{"formula": "BaTiO3 (barium titanium oxide)", "sg": "C2221", "xc": "DFT (r2SCAN)", "mean Bader charge (Ba) [e]": 1.59, "mean Bader charge (Ti) [e]": 2.29, "mean Bader charge (O) [e]": -1.29}
{"formula": "Ca2PtGa10", "sg": "I4/mmm", "xc": "DFT (r2SCAN)", "mean Bader charge (Ca) [e]": 1.40, "mean Bader charge (Pt) [e]": -1.41, "mean Bader charge (Ga) [e]": -0.14}
{"formula": "ordered Cd0.5Zn0.5Se", "sg": "Pmn21", "xc": "r2SCAN+rVV10", "mean Bader charge (Cd) [e]": 0.81, "mean Bader charge (Zn) [e]": 0.84, "mean Bader charge (Se) [e]": -0.82}
{"formula": "TaNb2", "sg": "Cmmm", "xc": "DFT (r2SCAN)", "mean Bader charge (Ta) [e]": -0.12, "mean Bader charge (Nb) [e]": 0.06}
{"formula": "NH4Sn(HPO4)F", "sg": "Pnma", "xc": "r2SCAN+rVV10", "mean Bader charge (N) [e]": -1.16, "mean Bader charge (H) [e]": 0.54, "mean Bader charge (Sn) [e]": 1.48, "mean Bader charge (P) [e]": 3.87, "mean Bader charge (O) [e]": -1.52, "mean Bader charge (F) [e]": -0.79}
{"formula": "Au2GaBi", "sg": "Pmmn", "xc": "DFT (r2SCAN)", "mean Bader charge (Au) [e]": -0.57, "mean Bader charge (Ga) [e]": 0.71, "mean Bader charge (Bi) [e]": 0.44}
{"formula": "Ba6Au5Sb", "sg": "Immm", "xc": "DFT (r2SCAN)", "mean Bader charge (Ba) [e]": 1.25, "mean Bader charge (Au) [e]": -1.19, "mean Bader charge (Sb) [e]": -1.56}
{"formula": "HgSbI", "sg": "C2/m", "xc": "r2SCAN+rVV10", "mean Bader charge (Hg) [e]": 0.15, "mean Bader charge (Sb) [e]": 0.20, "mean Bader charge (I) [e]": -0.35}
{"formula": "Y5Sc3S8", "sg": "R-3m", "xc": "DFT (r2SCAN)", "mean Bader charge (Y) [e]": 1.73, "mean Bader charge (Sc) [e]": 1.62, "mean Bader charge (S) [e]": -1.69}
{"formula": "ZrSn2Cl8", "sg": "C2/m", "xc": "r2SCAN+rVV10", "mean Bader charge (Zr) [e]": 2.44, "mean Bader charge (Sn) [e]": 1.40, "mean Bader charge (Cl) [e]": -0.65}
{"formula": "CaCrRhP2", "sg": "I-4m2", "xc": "DFT (r2SCAN)", "mean Bader charge (Ca) [e]": 1.39, "mean Bader charge (Cr) [e]": 0.83, "mean Bader charge (Rh) [e]": -0.54, "mean Bader charge (P) [e]": -0.84}
{"formula": "K2Pt(CN)4I2", "sg": "P21/c", "xc": "DFT (r2SCAN)", "mean Bader charge (K) [e]": 0.89, "mean Bader charge (Pt) [e]": 0.74, "mean Bader charge (C) [e]": 0.88, "mean Bader charge (N) [e]": -1.42, "mean Bader charge (I) [e]": -0.18}
{"formula": "Ra2SrNpO6", "sg": "P21/c", "xc": "r2SCAN+U", "mean Bader charge (Ra) [e]": 1.63, "mean Bader charge (Sr) [e]": 1.60, "mean Bader charge (Np) [e]": 2.77, "mean Bader charge (O) [e]": -1.27}
{"formula": "C11H16N6O6", "sg": "P-1", "xc": "r2SCAN+rVV10", "mean Bader charge (C) [e]": 0.77, "mean Bader charge (H) [e]": 0.44, "mean Bader charge (O) [e]": -1.26, "mean Bader charge (N) [e]": -1.34}
{"formula": "La4C2S", "sg": "R-3m", "xc": "r2SCAN+rVV10", "mean Bader charge (La) [e]": 1.37, "mean Bader charge (C) [e]": -2.01, "mean Bader charge (S) [e]": -1.43}
{"formula": "Fr4TlBr5", "sg": "I4", "xc": "r2SCAN+rVV10", "mean Bader charge (Fr) [e]": 0.84, "mean Bader charge (Tl) [e]": 0.67, "mean Bader charge (Br) [e]": -0.81}
{"formula": "Ca3Ir2Zn", "sg": "R-3c", "xc": "DFT (r2SCAN)", "mean Bader charge (Ca) [e]": 1.34, "mean Bader charge (Ir) [e]": -1.74, "mean Bader charge (Zn) [e]": -0.54}
{"formula": "CeIrAl", "sg": "Pnma", "xc": "DFT (r2SCAN)", "mean Bader charge (Ce) [e]": 1.38, "mean Bader charge (Ir) [e]": -2.87, "mean Bader charge (Al) [e]": 1.50}
{"formula": "RbCmS4", "sg": "P4/nbm", "xc": "r2SCAN+rVV10", "mean Bader charge (Rb) [e]": 0.82, "mean Bader charge (Cm) [e]": 1.82, "mean Bader charge (S) [e]": -0.66}
{"formula": "LaMg4", "sg": "I4/m", "xc": "DFT (r2SCAN)", "mean Bader charge (La) [e]": 0.74, "mean Bader charge (Mg) [e]": -0.18}
{"formula": "Sr2PtGe3", "sg": "Pmm2", "xc": "DFT (r2SCAN)", "mean Bader charge (Sr) [e]": 1.42, "mean Bader charge (Pt) [e]": -1.32, "mean Bader charge (Ge) [e]": -0.51}
{"formula": "Sc2Al3Si2", "sg": "C2/m", "xc": "DFT (r2SCAN)", "mean Bader charge (Sc) [e]": 1.43, "mean Bader charge (Al) [e]": 0.41, "mean Bader charge (Si) [e]": -2.04}
{"formula": "C8H7IO", "sg": "Cc", "xc": "r2SCAN+rVV10", "mean Bader charge (C) [e]": 0.07, "mean Bader charge (H) [e]": 0.07, "mean Bader charge (O) [e]": -1.20, "mean Bader charge (I) [e]": 0.16}
{"formula": "Ti3TaN", "sg": "Pm-3m", "xc": "DFT (r2SCAN)", "mean Bader charge (Ti) [e]": 1.14, "mean Bader charge (Ta) [e]": -1.47, "mean Bader charge (N) [e]": -1.94}
{"formula": "Sr3NiZn2", "sg": "Pnma", "xc": "DFT (r2SCAN)", "mean Bader charge (Sr) [e]": 1.20, "mean Bader charge (Ni) [e]": -1.14, "mean Bader charge (Zn) [e]": -1.23}
{"formula": "Sr3Pd7B2", "sg": "R-3m", "xc": "DFT (r2SCAN)", "mean Bader charge (Sr) [e]": 1.33, "mean Bader charge (Pd) [e]": -0.59, "mean Bader charge (B) [e]": 0.08}
{"formula": "CsKCo2Br6", "sg": "C2/c", "xc": "r2SCAN+U+rVV10", "mean Bader charge (Cs) [e]": 0.86, "mean Bader charge (K) [e]": 0.84, "mean Bader charge (Co) [e]": 1.10, "mean Bader charge (Br) [e]": -0.65}
{"formula": "C3H12GaP", "sg": "P21/m", "xc": "r2SCAN+rVV10", "mean Bader charge (Ga) [e]": 1.02, "mean Bader charge (C) [e]": -0.71, "mean Bader charge (P) [e]": 1.79, "mean Bader charge (H) [e]": -0.06}
{"formula": "Cr2CoB2", "sg": "Immm", "xc": "DFT (r2SCAN)", "mean Bader charge (Cr) [e]": 0.92, "mean Bader charge (Co) [e]": -0.38, "mean Bader charge (B) [e]": -0.73}
{"formula": "BaSi (barium monosilicide)", "sg": "Pnma", "xc": "DFT (r2SCAN)", "mean Bader charge (Ba) [e]": 1.11, "mean Bader charge (Si) [e]": -1.11}
{"formula": "ScNi2Ge2", "sg": "P4/nmm", "xc": "DFT (r2SCAN)", "mean Bader charge (Sc) [e]": 1.63, "mean Bader charge (Ni) [e]": -0.52, "mean Bader charge (Ge) [e]": -0.29}
{"formula": "HfZr4Ag", "sg": "P4/mmm", "xc": "DFT (r2SCAN)", "mean Bader charge (Hf) [e]": -0.39, "mean Bader charge (Zr) [e]": 0.39, "mean Bader charge (Ag) [e]": -1.16}